Calculated properties

clean TiN(100) after replacing N with 3 Cl at 2.8 nm⁻², recoil ejection of TiCl2 from the surface, whole-group outward normal kick of TiCl2 (shared ligands counted), surface bonds 3 Ti-N + 5 Cl-Ti, Ti depth 2.69 Å below the highest atom, 0.71 nm² cell at 0 K by r2SCAN molecular dynamics (remark: not checked against measurements) => outward kinetic energy left to the TiCl2 once it has escaped (estimated after a recoil of 11.29 eV) 0.31 eV, outward kinetic energy left to the TiCl2 once it has escaped (estimated after a recoil of 11.91 eV) 1.01 eV, outward kinetic energy left to the TiCl2 once it has escaped (estimated after a recoil of 13.02 eV) 1.85 eV